orthorhombic CaNb₂IrPt in No. 42
functional: DFT (LDA)
remark: doubtful: it includes the strain energy of another functional's geometry
excess enthalpy over a mechanical mixture of I4/mmm CaNb₂Ir₂ and I4/mmm CaNb₂Pt₂: 8.983 meV per atom

orthorhombic Ca₂Nb₄Ir₃Pt in No. 38
functional: DFT-HSE06
remark: doubtful: the cell and its end members may not have kept one structure
excess enthalpy over a mechanical mixture of I4/mmm CaNb₂Ir₂ and I4/mmm CaNb₂Pt₂: -13.03 meV per atom